HSE run on Pb2Sn2SeS2Te (Amm2) (remark: doubtful: it includes the strain energy of another functional's geometry) finished: E_mix (ref. Pb2Sn2S3Te and Pb2Sn2Se3Te, both Amm2) = 4.189 meV/atom
r²SCAN run on (010)-oriented In2GaSb3 surface (Imm2), slab thickness = 20.3 Å finished: CBM depth below vacuum = 4.16 eV
r²SCAN run on (10-11)-oriented RuRh4 surface (R-3m), slab thickness = 4.6 Å finished: average nearest-neighbor distance ⟨d_NN⟩ = 2.539 Å, film thickness measured between the outermost atomic centers = 4.240 Å, minimum interatomic distance = 2.509 Å
r²SCAN run on CrRu2 (Pnma), (010) surface, 4.0 Å film (remark: doubtful) finished: net magnetization = 0.68 μ_B/atom